| formula | case | theory | remark | E_CBM - E(-1/0) [eV] | E_CBM - E(-2/-1) [eV] | E(-1/0) - E_VBM [eV] | E(-2/-1) - E_VBM [eV] |
|---|---|---|---|---|---|---|---|
| O_i in amorphous InGaZnO4 with a low mass density of 5.53 g/cm³ | at a site where it rests at charge 0 as a peroxide ion, with O bonded to Zn at 2.06 Å, Ga at 2.23 Å, In at 2.43 Å, and O bonded to Zn at 2.03 Å, In at 2.19 Å | r2SCAN meta-GGA | a learned potential made the glass; not checked against measurements, and a related check on crystals missed; a single hole may be bound too weakly; one site in one model | 0.75 | 0.73 | 0.78 | 0.80 |